First-principles data

Within LDA, a Ti2Ru3Al(101) slab (space group No. 123) (8.6 Å thick layer) (remark: doubtful: it includes the strain energy of another functional's geometry) is found to have a surface energy γ of 3.19 J/m².
Within r2SCAN, YWN3 (space group No. 63) is found to have a calculated band gap E_g of 1.47 eV.
A neutral Cl vacancy defect in TcF2Cl2 (space group No. 65) (30 atoms/cell) was studied in r2SCAN+SOC, where its mean density of states in a window of roughly ±0.4 eV centred on E_F equals 0.745 states/eV per atom.
Within HSE06, a MgSc4Zr(110) slab (space group No. 123) (11.3 Å thick layer) is found to have a mean density of states in a window of roughly ±0.2 eV centred on E_F of 1.073 states/eV per atom.
Within HSE06, Ti5Cu3 (space group No. 229) is found to have a formation energy of 0.15 eV/atom.
Within HISS, a Fe substitutional on Ru in NbRu2Al (space group No. 225) (1 in every 16 substituted) is found to have a mean density of states in a window of roughly ±0.4 eV centred on E_F of 0.009 states/eV per atom.
Within PBEsol, Cs2MnF2Cl4 (space group No. 139) is found to have a maximum local spin moment of 2.521 Bohr magnetons.
Within r2SCAN, the (100) surface of SrScPd2Al (space group I-4m2) (6.4 Å film) is found to have a surface energy γ of 1.10 J/m².
Within LDA, Yb3Ag2HgGe3 (space group Amm2) is found to have a volume of 19.5 Å3/atom.
Within r2SCAN, the (100) surface of In3Al2P2As3 (space group Imm2) (6.2 Å film) is found to have a VBM depth below vacuum of 5.32 eV.
Within PBEsol+DMFT, Mn2Fe4GeGa (space group No. 38) is found to have a largest paramagnetic-state d-shell local moment at long times of 2.120 Bohr magnetons and a largest instantaneous d-electron local moment of 2.724 Bohr magnetons.
Within SOGGA11, a neutral Ge vacancy defect (site 7 of 7) in Sn7Ge7Si2 (space group No. 156) (48 atoms/cell) is found to have a calculated E_gap (HOMO-LUMO) of 0.000 eV.
An ultrathin sheet of Zr4S5SeTe2 (space group No. 6) (2-layer-thick film) was studied in LDA (remark: doubtful), where its E_vac − E_F equals 5.40 eV.
a HfFeGe(001) slab (space group No. 139) (19.7 Å thick layer) was studied in PBEsol, where its E_vac − E_F equals 3.37 eV.
Within BEEF-vdW, LaNb2O6 (space group No. 12) is found to have a mean density of states in a window of roughly ±0.2 eV centred on E_F of 0.101 states/eV per atom.
Within LDA, a neutral native Sr interstitial in BaSrMg4 (space group No. 216) (24-atom cell, chemical potentials of the pure elements) (remark: doubtful: it includes the strain energy of another functional's geometry) is found to have a defect formation energy of 1.78 eV.
Within PET-OMat-S (machine-learned potential), PtIn4 (space group No. 125) is found to have a lowest zone-center optical phonon frequency (negative if imaginary) of 37.81 1/cm.
Within HSE06, InHBr (space group No. 12) is found to have a calculated band gap E_g of 2.51 eV.
Hf6InN (space group No. 148) was studied in r2SCAN+SOC, where its mean density of states in a window of roughly ±0.2 eV centred on E_F equals 0.731 states/eV per atom.
Within HSE06, the (101) surface of tetragonal scheelite BiVO4 (space group I41/a) (4.7 Å film) is found to have a VBM depth below vacuum of 7.57 eV.
Sc substituting for Nb in Ta2NbMo5 (space group I4/mmm) (1 in 4) was studied in r2SCAN, where its mean density of states in a window of roughly ±0.4 eV centred on E_F equals 0.646 states/eV per atom.
A (110)-oriented slab of TiRh8 (t_film ≈ 11 Å, surface ∥ parent {100}_cubic, outermost Rh → Pd) was studied in HSE06, where its calculated band gap E_g equals 0.00 eV.
Within r2SCAN, a ScPt4Al3(11-20) slab (space group No. 166) (10.7 Å thick layer) is found to have a mean nearest-neighbour distance of 2.559 Å, a vertical distance between the film's topmost and bottommost nuclei of 8.588 Å and a shortest interatomic contact of 2.504 Å.
Within r2SCAN, a Ta substitutional on Hf in MnHfF6 (space group No. 148) (1 in every 4 substituted) (remark: doubtful: the cell may not be fully relaxed) is found to have an a-axis lattice constant of 5.826 Å, a lattice parameter c of 13.97 Å and a volumetric strain based on volume per atom of -0.626 %.